DFT results

BCrZr (space group P4/nmm); SevenNet-0 (machine-learned potential); lowest optical phonon frequency at Γ (imaginary shown as negative): 130.9 cm-1
Fe2OsRuSn2Zr2 (space group P-42m); HSE06 hybrid DFT; excess enthalpy over a mechanical mixture of P-43m ZrRuFeSn and P-43m ZrOsFeSn: -3.328 meV atom⁻¹
CGaV2 MAX phase, Cu_Ga, 1/8 substitution; DFT (PBEsol); substitutional energy: 1.0 eV
InPt6Sc (space group P4/mmm), Ge_In, 1/4 substitution; r2SCAN meta-GGA; lattice constant a: 3.988 angstrom; unit-cell parameter c: 7.991 angstrom; avg. dopant–NN distance (12 neighbors): 2.804 angstrom; relative variation of the volume per atom: -0.764 %
Ga3Mg2Ru (space group R-3m), Ga_Ru⁰, relative to the pure elements, supercell of 24 atoms; SCAN+rVV10; defect formation energy: 2.2 eV
B4YZr (space group P6/mmm); HSE06 hybrid DFT; density of states within about 0.4 eV of the Fermi energy: 0.195 states/eV per atom
AlGa2NiRu2Ti3 (space group Amm2); MVS; reflectance at 589 nm: 59.19 %; real part of the complex refractive index at 589 nm: 3.925; extinction coefficient at 589 nm: 3.770; real part of the complex refractive index at 193 nm: 1.315; extinction coefficient at 193 nm: 2.130
Ba3Pt7Sn2 (space group C2/m); r2SCAN meta-GGA; density of states within about 0.4 eV of the Fermi energy: 0.379 states/eV per atom
C4NbTaTi2 (space group Pmm2); DFT (PBEsol); density of states within about 0.4 eV of the Fermi energy: 0.306 states/eV per atom
(11-20)-oriented Cd2Pb2Se5Sn surface (space group R-3m), 8.4 Å slab; HSE06 hybrid DFT (remark: doubtful: it includes the strain energy of another functional's geometry); specific surface energy: 0.2 J/m^2
Cd2MgSe5Sn2 (space group Cm), v_Sn⁰ (site 2 of 2), 30-atom host supercell; r2SCAN+SOC; density of states within about 0.4 eV of the Fermi energy: 0.226 states/eV per atom
CuMgO2 (space group Cmme), v_Cu⁰, relative to the pure elements, supercell of 32 atoms; DFT-LDA (remark: doubtful: it includes the strain energy of another functional's geometry); defect formation energy: 1.1 eV
NbTe4 (space group C2/c), In_Nb, 1/6 substitution; DFT (PBEsol); substitutional energy: 2.2 eV
(110)-oriented MnPd2Sn surface (space group Fm-3m), 6.7 Å slab; DFT (PBEsol); density of states within about 0.2 eV of the Fermi energy: 0.464 states/eV per atom; maximum local spin moment: 4.190 Bohr magnetons
LaAgGa2Al (space group I-4m2), neutral Ag interstitial, 25-atom cell, from the pure elements; DFT (PBEsol); defect formation energy: 2.6 eV
Ba3Nb2O9Ti (space group P-3m1), v_Nb⁰, relative to the pure elements, supercell of 30 atoms; HSE06 hybrid DFT (remark: doubtful: it includes the strain energy of another functional's geometry); defect formation energy: 5.3 eV
(10-10)-oriented Fe2Mg surface (space group P6_3/mmc), 8.3 Å slab; HSE06 hybrid DFT; work function φ: 3.8 eV
Co2GaV (space group Fm-3m); OFR2 (remark: doubtful: the average over energy may be far from the value at the Fermi level itself, and can even change the other way); spin polarization near EF: 81.29 %
Ag3O8PdSc3 (space group C2/m); r2SCAN meta-GGA; lattice constant a: 10.95 angstrom; b: 6.285 angstrom; unit-cell parameter c: 7.523 angstrom
(100)-oriented MgMnSi surface (space group P4/nmm), 9.5 Å slab; r2SCAN meta-GGA (remark: doubtful); work function φ: 4.1 eV
(10-10)-oriented MgPtSn surface (space group P-62m), 17.2 Å slab; HSE06 hybrid DFT; work function φ: 4.5 eV
(10-10)-oriented Ag6CaSr2 surface (space group P6/mmm), 14.1 Å slab; r2SCAN meta-GGA; work function φ: 3.2 eV
Ta8Zn (space group I4/mmm), (110) surface, 13.6 Å film; r2SCAN+SOC; density of states within about 0.2 eV of the Fermi energy: 0.966 states/eV per atom
(10-10)-oriented CuZn6Zr2 surface (space group P-3m1), 9.3 Å slab; HSEsol+SOC; density of states within about 0.2 eV of the Fermi energy: 0.465 states/eV per atom